Calculated properties

r²SCAN+rVV10 run on clean (001) surface of germanium with 2×1 periodicity, reaction BH3(g) → BH2* + H* (dissociative adsorption; BH2 goes to the Sn atom and H to the Ge atom) at the two atoms of one dimer (bare Ge and bare Sn), surface cell area 2.56 nm² finished: B-Sn distance at the transition state (a bond that the reaction forms) = 2.26 Å, H-Ge distance at the transition state (a bond that the reaction forms) = 1.57 Å, B-H distance at the transition state (a bond that the reaction breaks) = 1.95 Å, lower bound on the transition state's imaginary frequency = 456 cm-1